When a surface Ir atom (bonded to 9 Ir, and to N and Ta of the adsorbate; 0.2 Å above the adsorbate-free surface's top heavy atom) beside intact adsorbed Ta(NMe2)5 on bare Ir(111) slab (adsorption density 0.98 nm⁻²) is calculated with r2SCAN+rVV10 (remark: partly dissociated, with a bond stretched by over 18%), the shortest bond length Ir-Ir is 2.70 Å, the longest bond length Ir-Ir is 2.84 Å, the bond length Ir-N (to the adsorbate) is 2.14 Å and the bond length Ir-Ta (to the adsorbate) is 2.86 Å.